Simulation summary

formula  theory  remark  result
Im-3 IrP3(110) on Fm-3m Li2Se(110)  r²SCAN+rVV10 with HSE06 band edges  -  ΔE$_v$ (IrP$_3$ relative to Li$_2$Se) 2.43 eV; ΔE$_c$ (IrP$_3$ relative to Li$_2$Se) -0.55 eV
cubic CuCl(110) on a cubic AlP(110) substrate  r²SCAN+rVV10 with dielectric-dependent hybrid r²SCAN band edges  this method missed its lab check  ΔE$_v$ (CuCl relative to AlP) -0.28 eV; ΔE$_c$ (CuCl relative to AlP) 0.22 eV
orthorhombic MgSiN$_2$(010) on an α-GaF$_3$(01$\bar{1}$2) substrate  r²SCAN+rVV10 with HSE06 band edges  -  ΔE$_v$ (MgSiN$_2$ relative to GaF$_3$) 4.33 eV; ΔE$_c$ (MgSiN$_2$ relative to GaF$_3$) 2.15 eV
rhombohedral BaTiO$_3$(11$\bar{2}$0) on a cubic SiGe(110) substrate  r²SCAN+rVV10 with HSE06 band edges  -  ΔE$_v$ (BaTiO$_3$ relative to SiGe) -3.47 eV; ΔE$_c$ (BaTiO$_3$ relative to SiGe) -0.81 eV
orthorhombic AlGaN$_2$(010) [wurtzite (10-10)] on a tetragonal BaS$_3$(001) substrate  r²SCAN+rVV10 with HSE06 band edges  -  ΔE$_v$ (AlGaN$_2$ relative to BaS$_3$) -0.62 eV; ΔE$_c$ (AlGaN$_2$ relative to BaS$_3$) 1.32 eV
β-SiB$_3$(010) on a tetragonal Ba$_2$CaWO$_6$(112) substrate  r²SCAN+rVV10 with HSE06 band edges  -  ΔE$_v$ (SiB$_3$ relative to Ba$_2$CaWO$_6$) 2.06 eV; ΔE$_c$ (SiB$_3$ relative to Ba$_2$CaWO$_6$) 0.01 eV
cubic ZnTe(110) on a monoclinic HfO$_2$(10$\bar{1}$) substrate  r²SCAN+rVV10 with HSE06 band edges  -  ΔE$_v$ (ZnTe relative to HfO$_2$) 2.33 eV; ΔE$_c$ (ZnTe relative to HfO$_2$) -1.30 eV
cubic ZnTe(110) on a trigonal Te(10$\bar{1}$0) substrate  r²SCAN+rVV10 with HSE06 band edges  -  ΔE$_v$ (ZnTe relative to Te) -0.17 eV; ΔE$_c$ (ZnTe relative to Te) 1.45 eV